Calculated properties

Formula, Space group, Case, Functional, Atomic volume [Å³/atom]
niobium tungsten oxide (Nb3WO8), P2/m, at 5 GPa, PBE, 11.6